Calculated properties

compound & case & method & remark & result \\
\hline
RuCl₂(CO)₃* → RuCl(CO)₃* + Cl* on Ru(0001) precovered with 3.9 Cl/nm² & 1.02 nm² cell & harmonic transition-state theory on RPBE//rev-vdW-DF2 & any barrier to entering the layer is left out; may be too fast, as any rise to the separated fragments isn't counted & log10 of the reaction probability per collision from the gas (300 °C, if the layer doesn't block it) 0.0 \\
dissociation of adsorbed SiH₃CH₃ into SiH₂CH₃* and H* on Si-terminated TaSi₂(101̄2) bearing 7.9 CH₃O per nm² & 1.53 nm² cell & harmonic transition-state theory on r²SCAN+rVV10//rev-vdW-DF2 & the same calculation in rev-vdW-DF2 missed its lab check on clean surfaces' barriers; the layer has a lower arrangement that the search missed; the surface itself rearranges; counts from the reactant's rearranged layer; the top may be too high, as its layer is in a higher form than the reactant's; the search may have missed a lower arrangement of the layer; may include a further rebuilding of the surface; the barrier may be far too high, as the top wasn't joined to the reactant; any barrier to entering the layer is left out; no saddle, as the path falls straight to the products & log10 of the reaction probability per collision from the gas (300 °C, if the layer doesn't block it) -3.4 \\
the reaction CH3OH* → CH3O* + H* on Ir(111) precovered with 1.9 acac per nm² & 1.61 nm² cell, acac: acetylacetonate & harmonic transition-state theory on optB88-vdW//rev-vdW-DF2 & the same calculation in rev-vdW-DF2 missed its lab check on clean surfaces' barriers; the barrier may be too high, as the path starts above the reactants' lowest state; any barrier to entering the layer is left out & log10 of the reaction probability per collision from the gas (300 °C, if the layer doesn't block it) -2.3 \\
the reaction Cu(P(CH3)3)(Cp)* → Cu(P(CH3)3)* + (Cp)* on Al-terminated θ-CuAl2(001) precovered with 16.4 H per nm² & 1.83 nm² cell & harmonic transition-state theory on rev-vdW-DF2 & this method missed its lab check on clean surfaces' barriers; the saddle has no imaginary mode on a rigid slab; the surface itself rearranges; may include a further rebuilding of the surface; any barrier to entering the layer is left out; may be too fast, as any rise to the separated fragments isn't counted & log10 of the reaction probability per collision from the gas (300 °C, if the layer doesn't block it) -0.2 \\
the reaction MoCp2Cl2* → MoCpCl2* + (Cp)* on Mo(110) precovered with 6.8 Cl per nm² & 1.75 nm² cell & harmonic transition-state theory on rev-vdW-DF2 & this method missed its lab check on clean surfaces' barriers; the path may rise further; any barrier to entering the layer is left out; only an estimate, as no saddle converged; may be too fast, as any rise to the separated fragments isn't counted & log10 of the reaction probability per collision from the gas (300 °C, if the layer doesn't block it) -4.4 \\
the reaction Ni(iPr-amd)2* → Ni(CH3CH(CH3)NC(CH2)NCH(CH3)CH3)(iPr-amd)* + H* on Ni/Si-terminated NiSi(111) precovered with 1.3 N(CH3)2 per nm² & 1.54 nm² cell, iPr-amd: N,N'-diisopropylacetamidinate & harmonic transition-state theory on r²SCAN+rVV10//rev-vdW-DF2 & the same calculation in rev-vdW-DF2 missed its lab check on clean surfaces' barriers; may be too fast, as any rise to the separated fragments isn't counted & log10 of the reaction probability per collision from the gas (300 °C, if the layer doesn't block it) 0.0 \\
IrF₆* dissociation to IrF₅* and F* on the Al/Ir-terminated IrAl(110) surface at a preadsorbed CH₃ coverage of 6.8 nm⁻² & 1.02 nm² cell & harmonic transition-state theory on RPBE//rev-vdW-DF2 & the saddle has no imaginary mode on a rigid slab; any barrier to entering the layer is left out; may be too fast, as any rise to the separated fragments isn't counted & log10 of the reaction probability per collision from the gas (300 °C, if the layer doesn't block it) 0.0 \\
reaction Al(N(CH3)2)3* → Al(N(CH3)2)2* + N(CH3)2* on Al/Ni-terminated NiAl(110) precovered with 4.3 N(CH3)2 per nm² & 1.64 nm² cell & harmonic transition-state theory on RPBE//rev-vdW-DF2 & the barrier may be far too high, as the path may not begin at the reactant's lowest pose; the saddle has no imaginary mode on a rigid slab; the layer rearranges into a higher form than its reference, and a lower one may exist; the search may have missed a lower arrangement of the layer; may be too fast, as any rise to the separated fragments isn't counted & log10 of the reaction probability per collision from the gas (300 °C, if the layer doesn't block it) -62.1 \\
the reaction Ru(chd)(CO)3* → Ru(CO)3* + chd* on Al-terminated RuAl(100) precovered with 22.3 Ru per nm² & 1.61 nm² cell, chd: 1,3-cyclohexadiene & harmonic transition-state theory on optB88-vdW//rev-vdW-DF2 & the same calculation in rev-vdW-DF2 missed its lab check on clean surfaces' barriers; the barrier may be too high, as the path starts above the reactants' lowest state; the program warned about an electronic state; the search may have missed a lower arrangement of the layer; may be too fast, as any rise to the separated fragments isn't counted & log10 of the reaction probability per collision from the gas (300 °C) 0.0 \\
reaction Rh(acac)(cod)* → Rh(acac)* + cod* on Rh(111) precovered with 7.6 O per nm² & 1.57 nm² cell, acac: acetylacetonate, cod: 1,5-cyclooctadiene & harmonic transition-state theory on r²SCAN+rVV10//rev-vdW-DF2 & the same calculation in rev-vdW-DF2 missed its lab check on clean surfaces' barriers; the layer has a lower arrangement that the search missed; the layer rearranges into a higher form than its reference, and a lower one may exist; the search may have missed a lower arrangement of the layer; only an estimate, as no saddle converged; the slab's lower magnetic state isn't used; may be too fast, as any rise to the separated fragments isn't counted & log10 of the reaction probability per collision from the gas (300 °C, if the layer doesn't block it) -0.1 \\
the reaction SiH2Cl2* → SiHCl2* + H* on Si-terminated C54-TiSi2(111) precovered with 4.4 CH3CH(CH3)O per nm² & 1.36 nm² cell & harmonic transition-state theory on optB88-vdW//rev-vdW-DF2 & the same calculation in rev-vdW-DF2 missed its lab check on clean surfaces' barriers; the layer has a lower arrangement that the search missed; the surface itself rearranges; counts from the reactant's rearranged layer; the top may be too high, as its layer is in a higher form than the reactant's; the search may have missed a lower arrangement of the layer; getting through the layer probably has a higher barrier & log10 of the reaction probability per collision from the gas (300 °C, if the layer doesn't block it) -12.0 \\
dissociation of adsorbed Al(C₂H₅)₃ into adsorbed Al(C₂H₅)₂ and C₂H₅ on Al-terminated Al₃Ta(110) with 5.7 preadsorbed Br atoms per nm² & 1.4 nm² cell & harmonic transition-state theory on r²SCAN+rVV10//rev-vdW-DF2 & the same calculation in rev-vdW-DF2 missed its lab check on clean surfaces' barriers; the barrier may be far too high, as the path may not begin at the reactant's lowest pose; the layer rearranges into a higher form than its reference, and a lower one may exist; any barrier to entering the layer is left out; only an estimate, as no saddle converged; may be too fast, as any rise to the separated fragments isn't counted & log10 of the reaction probability per collision from the gas (300 °C, if the layer doesn't block it) -0.1 \\
reaction Sc(N(CH3)2)3* → Sc(N(CH3)2)2* + N(CH3)2* on Al/Sc-terminated Al3Sc(111) precovered with 3.4 N(CH3)2 per nm² & 2.03 nm² cell & harmonic transition-state theory on RPBE//rev-vdW-DF2 & the layer rearranges into a higher form than its reference, and a lower one may exist; may be too fast, as any rise to the separated fragments isn't counted & log10 of the reaction probability per collision from the gas (300 °C, if the layer doesn't block it) -31.9 \\
reaction Ti(CH3)Cl3* → Ti(CH3)Cl2* + Cl* on Al-terminated γ-TiAl(110) precovered with 8.8 Cl per nm² & 1.37 nm² cell & harmonic transition-state theory on RPBE//rev-vdW-DF2 & the surface itself rearranges; counts from the reactant's rearranged layer; the top may be too high, as its layer is in a higher form than the reactant's; the search may have missed a lower arrangement of the layer; may include a further rebuilding of the surface; the layer is metastable; only an estimate, as no saddle converged; may be too fast, as any rise to the separated fragments isn't counted & log10 of the reaction probability per collision from the gas (300 °C, if the layer doesn't block it) -50.2 \\
Cl transfer to the surface (WOCl₄* → WOCl₃* + Cl*) on the Si-terminated (112) slab of tetragonal WSi₂ with a preadsorbed W layer of 18.5 atoms nm⁻² & 1.24 nm² cell & harmonic transition-state theory on rev-vdW-DF2 & this method missed its lab check on clean surfaces' barriers; the layer is metastable; may be too fast, as any rise to the separated fragments isn't counted; further bonds break past the saddle & log10 of the reaction probability per collision from the gas (300 °C) 0.0 \\
RhCl₃* dissociation to RhCl₂* and Cl* on the Al/Rh-terminated RhAl(110) surface with 15.8 preadsorbed Rh atoms per nm² & 1.01 nm² cell & harmonic transition-state theory on optB88-vdW//rev-vdW-DF2 & the same calculation in rev-vdW-DF2 missed its lab check on clean surfaces' barriers; the surface itself rearranges; may be too fast, as any rise to the separated fragments isn't counted & log10 of the reaction probability per collision from the gas (300 °C) 0.0 \\
Si₂H₆* → SiH₃SiH₂* + H* on tetragonal MoSi₂(112), Si-terminated, 9.7 CO nm⁻² precoverage & 1.24 nm² cell & harmonic transition-state theory on rev-vdW-DF2 & this method missed its lab check on clean surfaces' barriers; the layer has a lower arrangement that the search missed; the surface itself rearranges; the layer rearranges into a higher form than its reference, and a lower one may exist; may include a further rebuilding of the surface; a lower path may have been missed; any barrier to entering the layer is left out & log10 of the reaction probability per collision from the gas (300 °C, if the layer doesn't block it) -21.5 \\
reaction Co(acac)2* → Co(CH3C(O)CHC(CH2)O)(acac)* + H* on Si-terminated CoSi2(111) precovered with 2.7 acac per nm² & 1.49 nm² cell, acac: acetylacetonate & harmonic transition-state theory on optB88-vdW//rev-vdW-DF2 & the same calculation in rev-vdW-DF2 missed its lab check on clean surfaces' barriers; the barrier may be far too high, as the path may not begin at the reactant's lowest pose; the surface itself rearranges; the layer rearranges into a higher form than its reference, and a lower one may exist; the search may have missed a lower arrangement of the layer; may be too fast, as any rise to the separated fragments isn't counted & log10 of the reaction probability per collision from the gas (300 °C, if the layer doesn't block it) -11.3 \\